DFT results

crystal	case	method	remark	result
ferroelectric orthorhombic ZrO2	P substitutional on O, Wyckoff position 4a, coordinated by 3 Zr and 1 O at 2.23 Å on average, most favourable growth limit, μ_P − μ_P(element) = -0.14 eV and μ_O − μ_O(element) = -4.1 eV	r²SCAN with HSE06 band edges	not checked against measurements	defect formation energy at the valence band maximum (q = +4) -6.55 eV; defect formation energy at the valence band maximum (q = +3) -4.65 eV; defect formation energy at the valence band maximum (q = +2) -1.40 eV; defect formation energy at the valence band maximum (q = +1) 1.01 eV; defect formation energy at the valence band maximum (q = 0) 4.33 eV; defect formation energy at the valence band maximum (q = -1) 7.42 eV
reaction Al(N(CH3)2)(MeCp)* → Al(N(CH3)2)* + (MeCp)* on Al/Sc-terminated Al3Sc(111)	-	optB88-vdW//rev-vdW-DF2	this method puts whole depositions too far uphill	reaction energy at infinite separation of the adsorbed species -0.20 eV